orthorhombic HfPSe (space group Immm, No. 71) / MS0 / D(E) averaged from about 0.2 eV below to about 0.2 eV above E_F: 0.144 states/eV per atom
tetragonal W8Nb (space group I4/mmm, No. 139) / OFR2 / D(E) averaged from about 0.2 eV below to about 0.2 eV above E_F: 0.399 states/eV per atom
MgIrRhAl (space group F-43m), +2% biaxial strain in the (001) plane / r²SCAN / D(E) averaged from about 0.2 eV below to about 0.2 eV above E_F: 0.253 states/eV per atom / Fermi-surface average of v_F: 9.716 10⁵ m/s / E_strained − E_unstrained: 12.05 meV/atom / mean in-plane stress (negative in compression): 6.903 GPa
monoclinic SnAuNi4 (space group C2/m, No. 12) / LDA (VWN) (remark: doubtful: the average over energy may be far from the value at the Fermi level itself, and can even change the other way) / D(E) averaged from about 0.2 eV below to about 0.2 eV above E_F: 0.907 states/eV per atom
tetragonal In5MnLa (space group P4/mmm, No. 123), (100)-plane biaxial strain: +1% / AM05 / D(E) averaged from about 0.2 eV below to about 0.2 eV above E_F: 0.637 states/eV per atom / DOS spin polarization near E_F: -28.96 % / maximum local spin moment: 2.975 Bohr magnetons
cubic Pu4SeS3 (space group Pm-3m, No. 221), (001)-plane biaxial strain: +2.4% / SCAN+rVV10 / D(E) averaged from about 0.2 eV below to about 0.2 eV above E_F: 3.409 states/eV per atom / DOS spin polarization near E_F: 94.43 % / maximum local spin moment: 5.570 Bohr magnetons
SrLiZnAs2 (space group I-4m2) / DFT-LDA / D(E) averaged from about 0.2 eV below to about 0.2 eV above E_F: 0.393 states/eV per atom
tetragonal ZnPt6Re (space group P4/mmm, No. 123) / LDA+SOC / D(E) averaged from about 0.2 eV below to about 0.2 eV above E_F: 0.738 states/eV per atom
GdPd2P2 (space group I4/mmm), on the lattice of GdNi2P2 / r²SCAN / D(E) averaged from about 0.2 eV below to about 0.2 eV above E_F: 0.236 states/eV per atom / DOS spin polarization near E_F: 0.22 % / maximum local spin moment: 6.763 Bohr magnetons
trigonal Sn2SSeTe2 (space group P3m1, No. 156) / DFT-LDA / D(E) averaged from about 0.2 eV below to about 0.2 eV above E_F: 0.560 states/eV per atom
tetragonal Pb2ZnBa (space group I4/mmm, No. 139), +0.5% uniaxial strain parallel to [110] / SOGGA11 / D(E) averaged from about 0.2 eV below to about 0.2 eV above E_F: 0.490 states/eV per atom / E_strained − E_unstrained: -0.015 meV/atom / uniaxial normal stress (compression negative): 0.182 GPa
AuAg5 (space group C2/m), at 16 GPa / GGA-PBEsol / D(E) averaged from about 0.2 eV below to about 0.2 eV above E_F: 0.238 states/eV per atom